{"compound": "ordered Hf0.5Zr0.5O2", "space_group": "P2_1, No. 4", "system": "gallium-on-zirconium substitution (Ga_Zr), ordered phase of the alloy", "method": "HSE06", "remark": "this charge state isn't settled", "distance between Ga and its nearest neighbor O in the +1 charge state [Å]": 1.87, "off-center displacement of Ga (charge state +1) [Å]": 0.40, "distance between Ga and its nearest neighbor O in the -1 charge state [Å]": 1.95, "off-center displacement of Ga (charge state -1) [Å]": 0.20, "distance between Ga and its nearest neighbor O in the -3 charge state [Å]": 2.14, "off-center displacement of Ga (charge state -3) [Å]": 0.15}